Computed values

Compound; Case; Functional; Remark; Result
amorphous InGaZnO_x (In/Ga/Zn molar ratio 2/3/1); "O atom (bonded to 1 In and 2 Ga; 2.91 Å from the defect) at interstitial H (charge +1; as a hydroxyl; nearest metals Ga at 2.4 Å, Ga at 2.5 Å, Ga at 3.2 Å, Ga at 3.2 Å and In at 3.5 Å)"; r2SCAN; "such values missed their lab check; a learned potential made the glass; includes a lasting rearrangement of the glass; the sign means little, as η is near 1"; "quadrupole coupling C_Q of ¹⁷O 3.22 MHz; field-gradient asymmetry η 0.95"
amorphous In-Zn oxide (In:Zn = 5:1); "O atom (bonded to 3 In and 1 Zn; 3.24 Å from the defect) at an O vacancy (charge +2; the missing O was bonded to 2 In and 1 Zn; nearest metals Zn at 2.3 Å, In at 2.3 Å, In at 2.5 Å, Zn at 3.0 Å and Zn at 3.1 Å)"; LAK on r2SCAN geometries; "such values missed their lab check; a learned potential made the glass"; quadrupole coupling C_Q of ¹⁷O 2.41 MHz